Calculated properties

FeAl2VO6 (R3, #146) | r²SCAN | calculated energy band gap 0.4 eV
PdGeF8 (Imm2, #44) | HSE | calculated energy band gap 2.8 eV
Cs2SrF4 (Pbam, #55) | HSE | calculated energy band gap 7.5 eV
Bi2GaTe3Cl3 (P31m) | HSE | calculated energy band gap 2.1 eV
RbNa2ScF6 (R3c) | HSE | calculated energy band gap 8.7 eV
ThSeS (P21/c) | HSE | calculated energy band gap 2.6 eV
Ca2Pd2In (P4/mbm, #127) | r²SCAN | calculated energy band gap 0.0 eV
NaAg3F4 (Pm-3m, #221) | r²SCAN | calculated energy band gap 0.4 eV
Zn3FeSe3S (Pmm2, #25) | HSE | calculated energy band gap 2.5 eV
CsPt2IrSe6 (P-31m, #162) | HSE | calculated energy band gap 1.9 eV
K2Mo3O10 (C2/c, #15) | DD-r2SCANH with spin-orbit coupling | calculated energy band gap 6.5 eV
Tl3InCl6 (P2_1/c, #14) | HSE | calculated energy band gap 3.9 eV
Cs3LuCl6 (P21/c) | HSE | calculated energy band gap 6.5 eV
LiLu2NbO6 (Pmn2_1, #31) | HSE | calculated energy band gap 5.2 eV
La2NiOsI (P-6m2) | r²SCAN | calculated energy band gap 0.0 eV
NaAcPb2 (Fm-3m, #225) | r2SCAN+rVV10 | calculated energy band gap 0.0 eV
NiPt2Ga4 (P4/mmm, #123) | r²SCAN | calculated energy band gap 0.0 eV
Na2O2 (Immm, #71) | GGA-PBE | calculated energy band gap 1.9 eV
CsBiS2 (P63/mmc) | DD-RSH-CAM with spin-orbit coupling | calculated energy band gap 1.6 eV [expt.: CsBiS2 (γ): band gap 1.1 eV]
KTcO(PO4) (C2/c, #15) | r²SCAN | calculated energy band gap 1.1 eV
K2PdBr3F3 (R3m, #160) | DD-r2SCANH with spin-orbit coupling | calculated energy band gap 3.6 eV
Th2ICl7 (C2) | r2SCAN+rVV10 | calculated energy band gap 3.2 eV
In2IBr (P4/mmm) | GGA-PBE | calculated energy band gap 1.1 eV
CsAgSiCl6 (P21) | HSE | calculated energy band gap 3.9 eV
CsPaO3 (P6_3/mmc, #194) | HSE | calculated energy band gap 4.9 eV
Cs2SrMgBi2 (Ibam, #72) | r2SCAN+rVV10 | calculated energy band gap 1.1 eV
K2Te5 (Cmce, #64) | HSE | calculated energy band gap 0.2 eV
Pd3Tl2Se2 (R-3m, #166) | GGA-PBE | calculated energy band gap 0.0 eV
K2MgF4 (I4/mmm) | HSE | calculated energy band gap 8.9 eV
LuIrSe3 (Pnma, #62) | HSE | calculated energy band gap 1.5 eV
RbAgTe (P4/nmm, #129) | HSEsol | calculated energy band gap 1.5 eV
NaTlPdF6 (R3) | r²SCAN | calculated energy band gap 1.4 eV